Simulation summary

Compound & System & Theory & Remark & Result \\
\hline
adlayer of dmap on Al-terminated NiAl(100) & 1.0 nm² cell, dmap: 1-dimethylamino-2-propoxide & r2SCAN+rVV10//rev-vdW-DF2 & not checked against measurements; a forced packing, past saturation & adlayer energy of formation normalised per adsorbate, 5.0 adsorbates per nm², reference gases CH$_4$, H$_2$O, NH$_3$ and H$_2$ 3.59 eV; adlayer energy of formation normalised per adsorbate, 6.0 adsorbates per nm², reference gases CH$_4$, H$_2$O, NH$_3$ and H$_2$ 4.38 eV \\
an adlayer of atomic Cu on Al/Cu-terminated η2-CuAl(001) (axes b < c < a) & 1.23 nm² cell & optB88-vdW//rev-vdW-DF2 & not checked against measurements & E$_f$ per adsorbate at 0.8 nm⁻² (average, referenced to bulk Cu) 0.50 eV; E$_f$ per adsorbate at 8.1 nm⁻² (average, referenced to bulk Cu) 0.00 eV; E$_f$ per adsorbate at 20.3 nm⁻² (average, referenced to bulk Cu) 0.09 eV; E$_f$ per adsorbate at 23.5 nm⁻² (average, referenced to bulk Cu) 0.11 eV \\
adlayer of ZrCp on Al-terminated D023-ZrAl3(110) & 2.45 nm² cell & rev-vdW-DF2 & not checked against measurements & average formation energy per adsorbate at a coverage of 0.4 nm⁻², relative to bulk Zr and gas-phase CH$_4$ and H$_2$ 3.46 eV; average formation energy per adsorbate at a coverage of 0.8 nm⁻², relative to bulk Zr and gas-phase CH$_4$ and H$_2$ 3.45 eV; average formation energy per adsorbate at a coverage of 1.6 nm⁻², relative to bulk Zr and gas-phase CH$_4$ and H$_2$ 3.46 eV; average formation energy per adsorbate at a coverage of 2.0 nm⁻², relative to bulk Zr and gas-phase CH$_4$ and H$_2$ 3.47 eV; average formation energy per adsorbate at a coverage of 2.9 nm⁻², relative to bulk Zr and gas-phase CH$_4$ and H$_2$ 3.58 eV; average formation energy per adsorbate at a coverage of 3.3 nm⁻², relative to bulk Zr and gas-phase CH$_4$ and H$_2$ 3.72 eV \\